formula	symmetry	case	method	remark	ΔEf [eV/atom]	experiment
Th2Cu	I4/mcm, no. 140	-	PET-OMat-S (machine-learned potential)	-	-0.1	-
BaSrCl4	P4/mmm, no. 123	-	PET-OMat-S (machine-learned potential)	-	-2.7	-
corundum-type Rh2O3	-	-	revPBE	doubtful: it includes the strain energy of another functional's geometry	-0.5	Rh2O3 (phase not stated): formation enthalpy = -383 kJ/mol, or -0.7939 eV/atom (298 K)
Co2SiGe	P21, no. 4	-	GGA-PBE	-	-0.4	-
Ag2CuSn	Pmn21	-	GGA-PBE	-	0.0	-
SnSi5C6	P3m1, no. 156	-	r²SCAN	-	-0.1	-
Zr2CN	R-3m, no. 166	-	r²SCAN	doubtful: it includes the strain energy of another functional's geometry	-1.5	-
WMoS2Te2	Cm, no. 8	-	DFT-LDA	doubtful: it includes the strain energy of another functional's geometry	-0.6	-
Ni2CuZn	Fm-3m	-	GGA-PBEsol	-	-0.1	-
PbZr3O8	Cmmm, no. 65	-	TPSS	doubtful: it includes the strain energy of another functional's geometry	-2.8	-
In2SiGeO7	Cm, no. 8	-	PBEsol+D3(BJ)	doubtful: it includes the strain energy of another functional's geometry	-2.0	-
Sn2GeTeSe5	-	two-dimensional crystal	GGA-PBEsol	-	-0.2	-